First-principles data

## AgCuIn₂Te₂Se₂ (C2)
GW (G0W0@HSE06) results
calculated electronic band gap: 1.06 eV

## AgAl(SeO₄)₂ (C2/m)
GW (G0W0@r²SCAN) results
calculated electronic band gap: 5.40 eV

## Rb₂U₂TiS₆ (C2/m)
HSE06 results
calculated electronic band gap: 0.36 eV

## Sr₅As₃ (P6₃/mcm)
r²SCAN+rVV10 results
calculated electronic band gap: 0.58 eV

## AgMgMnCl₆ (P3̄1c)
HSE06 results
calculated electronic band gap: 0.19 eV

## V₅Se₂S₆ (C2/m)
HSE06 results
calculated electronic band gap: 0.66 eV

## PtSe₂ (platinum(IV) selenide) (P3̄m1), r2SCAN-optimized structure
G0W0@HSE06 results
calculated electronic band gap: 0.93 eV
observed: PtSe2 (1T, P-3m1): band gap = 0.62 eV (film, bilayer, scanning tunneling spectroscopy)

## TlFe₂SnCl₈ (P1)
HSE06 results
calculated electronic band gap: 2.12 eV

## LaCO (C2/m)
GW (G0W0@r²SCAN) results
calculated electronic band gap: 5.01 eV

## Ca₅NbN₄F₂ (Amm2)
r2SCAN results
calculated electronic band gap: 0.63 eV

## CuFe₂F₈·2H₂O (C2/c)
HSE06 results
calculated electronic band gap: 4.85 eV

## KV₂O₄(IO₃)₃ (Ima2), r2SCAN-optimized structure
G0W0@r²SCAN results
calculated electronic band gap: 3.09 eV

## Ge0.938Pd0.062S (Pnma), random alloy
HSE06 results
remark: The cell didn't keep the structure that is given, since its layers have bonded to each other (one Pd-S contact between them has closed from 3.23 to 2.46 Å), so its values are those of a distorted form
calculated electronic band gap: 1.02 eV

## Ba₂ZnPtO₆ (Fm3̄m)
HSE06 results
calculated electronic band gap: 0.74 eV

## Sr₄AsS₂ (Cmcm)
HSE06 results
calculated electronic band gap: 0.64 eV

## Cu2CdGeS4 (I-42m)
GW (G0W0@r²SCAN) results
calculated electronic band gap: 1.55 eV
observed: Cu2CdGeS4 (orthorhombic, Pmn21): band gap = 2.05 eV

## CeLuCu₂O₂Te₂ (P4mm)
r2SCAN results
calculated electronic band gap: 0.44 eV

## Cs₂NaPa₃S₈ (R3m)
HSE06 results
calculated electronic band gap: 0.28 eV

## Mn3O4 (I41/amd), on the r2SCAN+U structure
r²SCAN+DMFT at 600 K, paramagnetic results
calculated electronic band gap: 2.60 eV

## AuAlS₂ (R3̄m)
GW (G0W0@r²SCAN) results
calculated electronic band gap: 2.95 eV

## Na₃CrPu₃S₈ (R3̄m)
HSE06 results
calculated electronic band gap: 0.52 eV

## Li3Cu4NiO8 (C2/m)
HSE06 results
calculated electronic band gap: 0.21 eV

## La2SiO5 (P21/c)
GW (G0W0@r²SCAN) results
calculated electronic band gap: 6.86 eV
observed: optical gap = 4.94 eV (undoped, indirect-allowed Tauc plot, diffuse reflectance)

## Ba₃Rh₂IrO₉ (R3̄m)
HSE06 results
calculated electronic band gap: 0.46 eV